Computed values

With PBE0-D3(BJ), we obtain for the gas-phase reaction SiF4(NHMe2) → SiF4 + HNMe2 (remark: not checked against measurements) an enthalpy of bond dissociation at 298 K of 53.1 kJ/mol and a reaction entropy ΔS_r (298 K, 1 bar) of 161 J/(mol K).
With HSE06 hybrid DFT, we obtain for the (N_O + V_In) complex in IGZO (InGaZnO4) [P2/m, monoclinic] (Ga and Zn ordered in rows, charge 0, spin 1, on the In site with 6 O at a mean 2.19 Å and the O site with 1 Ga and 3 In at a mean 2.15 Å, about C1 symmetry, nucleus: N with 1 O at 1.23 Å, 1 Zn at 2.13 Å and 2 In at 2.36 to 2.45 Å, part of the defect and with the most spin) an isotropic ¹⁴N hfcc of 9.84 MHz, a ¹⁴N dipolar HFCC A_dip (A∥ = A_iso + 2A_dip) of -11.7 MHz, a ¹⁴N nuclear quadrupole coupling constant of 1.66 MHz, a η_EFG of 0.15, a spin density integrated over the atom's Voronoi cell of 0.864 electrons and a s-orbital spin population in the atom's PAW sphere of 0.017 electrons.
With scalar-relativistic PBE0, we obtain for an isolated pair of neutral C and Te atoms (lowest electronic state found, relative to the separate atoms) (remark: not checked against measurements) an E_int at R = 0.45 Å of 907.8 eV, an E_int at R = 0.5 Å of 679.1 eV, an E_int at R = 0.6 Å of 388.5 eV, an E_int at R = 0.7 Å of 231.4 eV, an E_int at R = 0.8 Å of 144.1 eV and an E_int at R = 0.9 Å of 93.06 eV.
Calculations on an isolated system of one neutral calcium atom and one neutral rhodium atom (most stable electronic state found, E = 0 for the dissociated atoms) with scalar-relativistic LDA (remark: not checked against measurements) yield an E_int at R = 0.6 Å of 896.2 eV, an E_int at R = 0.7 Å of 522.2 eV, an E_int at R = 0.8 Å of 299.4 eV, an E_int at R = 0.9 Å of 175.2 eV, an E_int at R = 1 Å of 104.8 eV and an E_int at R = 1.1 Å of 62.95 eV.
With CCSD(T)//ωB97X-D3(BJ), we obtain for dissociative electron attachment to gas-phase MnS yielding S⁻ and Mn (remark: not checked against measurements) a minimum energy thermochemically required for the reaction at 0 K of 0.77 eV.
Calculations on the aqueous conversion of [Si(H2SiO4)(OH)3]⁻ (tetrahedral, singlet, ligand bound by 1 O, protonated at O ×2) to [Si(H3SiO4)(OH)4]⁻ (trigonal bipyramidal, singlet, ligand bound by 1 O, protonated at O ×3) (balanced by liquid water; ligand, in any protonation state: silicate) with ωB97M-V/SMD//B3LYP-D4 with 12 explicit outer waters and a learned potential's vibrations (remark: not checked against measurements; unsure by about 10 kJ/mol) yield a ΔG⦵ at 25 °C of 47.0 kJ/mol.
With r2SCAN meta-GGA, we obtain for cleavage on the (100) plane of LiF [Fm-3m] (cut between atomic planes 1.99 Å apart, with Li and F outermost on both sides) a rigid decohesion energy at an opening of 0.15 Å of 0.055 J/m², a rigid decohesion energy at an opening of 0.3 Å of 0.172 J/m², a rigid decohesion energy at an opening of 0.45 Å of 0.299 J/m², a rigid decohesion energy at an opening of 0.6 Å of 0.419 J/m², a rigid decohesion energy at an opening of 0.8 Å of 0.552 J/m² and a rigid decohesion energy at an opening of 1.05 Å of 0.674 J/m².
With r2SCAN+rVV10, we obtain for Sc on the Hf sublattice at the 180° domain boundary on (100) in polar orthorhombic HfO2 (Pca2_1, No. 29) (with the tetragonal pattern reversed and the polar layers in register, charge -1, defect at (0, 0, 0) of the non-polar parent's cell, one defect per 51 Å² of wall, wall moving with oxygen crossing the cation plane) (remark: not checked against measurements) an activation energy for motion of an equal area of pristine domain wall of 0.097 eV.
Calculations on SiCl4 adsorbed on an α-cristobalite SiO2(101) slab carrying 4.9 NH2 per nm² (adsorbed without dissociation, 0.61/nm²) with RPBE-D3//r2SCAN+rVV10 (remark: not checked against measurements; the surface is metastable, as it has a lower form) yield an adsorption energy E_ads (negative = exothermic) of -0.41 eV.
Calculations on B-doped wurtzite AlN with B on 16.7% of cation sites ((0001) film, equibiaxial strain -1%, one SQS realization, cell contents Al40B8N48) with r2SCAN+rVV10 (remark: not checked against measurements) yield an a-axis length of 2.988 Å and a c-axis lattice parameter of 4.871 Å.
Calculations on Ta_6 cluster on the clean distorted cubic TaN(100) surface (without surface reaction) with r2SCAN+rVV10 (remark: this method missed its lab check; rests on an intact structure that is metastable against reacting with the surface; the slab's magnetism may be an artefact; a soft, vacancy-free slab, unlike the real crystal) yield an energy of the heaped or upright form less the flat-lying form of 1.39 eV.
With PBEsol ΔSCF on r2SCAN+rVV10 geometries, we obtain for a surface Hf atom (bonded to 6 O, and to F of the adsorbate; 1.2 Å below the adsorbate-free surface's top heavy atom; one of 3 alike) beside reacted MoF6 (split into F5Mo (on Hf and O) and F (on Hf)) on clean (-111)-oriented monoclinic HfO2 surface (areal coverage of 0.76 per square nanometer) (remark: its lab check passed, but had no case like this; other products may be lower; less sure for a transition metal in a compound) a Hf 4f7/2 CLS relative to the substrate component of 0.04 eV.